Computed values

- amorphous InGaZnO4 of low density (4.75 g/cm³), In atom (neighbours O at 2.05, 2.13, 2.13, 2.15 and 2.20 Å; nearest metal Zn at 2.92 Å; 4.19 Å from the defect) at an O vacancy (charge +1; the missing O was bonded to 2 In, 1 Ga and 1 Zn; nearest metals Ga at 2.1 Å, In at 2.1 Å, Zn at 2.6 Å, In at 2.6 Å and Zn at 3.5 Å): LAK on r2SCAN geometries (remark: not checked against measurements; a learned potential made the glass; the isotropic part lacks core polarization; this form is never the stable one in HSE06) A_iso(¹¹⁵In) 77.8 MHz, ¹¹⁵In hyperfine interaction along the principal axis of weakest coupling 76.9 MHz, middle eigenvalue of the In-115 hyperfine matrix (ordered by magnitude) 77.3 MHz, principal ¹¹⁵In hyperfine coupling constant of greatest magnitude 79.2 MHz